## Be3HgTe6Zn2 [P3m1]
PET-OMat-S+D3(BJ) (machine-learned potential) results
wavenumber of the lowest-lying optical phonon at the Brillouin zone centre (negative if imaginary): 18.52 cm⁻¹

## Ag2GeHgSe2Te2 [Fmm2], -1.5% uniaxial strain along [100]
PET-MAD-S 1.6 (machine-learned potential) results
wavenumber of the lowest-lying optical phonon at the Brillouin zone centre (negative if imaginary): 19.36 cm⁻¹

## As3Ga7P2Sb2 [R3m]
GFN1-xTB (tight binding) results
wavenumber of the lowest-lying optical phonon at the Brillouin zone centre (negative if imaginary): 23.07 cm⁻¹

## B5N4Sb [Imm2], on the lattice of B5N4As
DFT (r2SCAN) results
wavenumber of the lowest-lying optical phonon at the Brillouin zone centre (negative if imaginary): 173.7 cm⁻¹

## Hg2SeTe2Zn [Imm2], at 6 GPa
Stillinger-Weber (force field) results
wavenumber of the lowest-lying optical phonon at the Brillouin zone centre (negative if imaginary): 45.81 cm⁻¹

## Pt5Ru [Cmmm]
DFT (PBEsol) results
wavenumber of the lowest-lying optical phonon at the Brillouin zone centre (negative if imaginary): 102.0 cm⁻¹

## Pt2S2Se4Ti [P3m1]
rVV10 results
wavenumber of the lowest-lying optical phonon at the Brillouin zone centre (negative if imaginary): 23.99 cm⁻¹

## TiAs (titanium arsenide) [P-6m2]
MACE-MPA-0 (machine-learned potential) results
wavenumber of the lowest-lying optical phonon at the Brillouin zone centre (negative if imaginary): 190.6 cm⁻¹

## Te6TiZr2 [R-3]
r²SCAN+rVV10 results
wavenumber of the lowest-lying optical phonon at the Brillouin zone centre (negative if imaginary): 67.92 cm⁻¹

## Fe3MnTa2 [R-3m]
DFT (PBEsol) results
remark: doubtful
wavenumber of the lowest-lying optical phonon at the Brillouin zone centre (negative if imaginary): 106.2 cm⁻¹

## Al5InN6 [P3m1]
DFT (r2SCAN) results
wavenumber of the lowest-lying optical phonon at the Brillouin zone centre (negative if imaginary): 78.91 cm⁻¹
lattice thermal conductivity (κxx + κyy + κzz)/3 at 300 K: 106.1 W m-1 K-1
in-plane (⊥ c) lattice thermal conductivity at 300 K: 142.5 W m-1 K-1
orientation-averaged phonon thermal conductivity at 300 K for isotopically pure material: 106.5 W m-1 K-1

## AlK3P2 [Ibam], +1.6% biaxial strain in the (001) plane
DFT (PBEsol) results
wavenumber of the lowest-lying optical phonon at the Brillouin zone centre (negative if imaginary): 61.68 cm⁻¹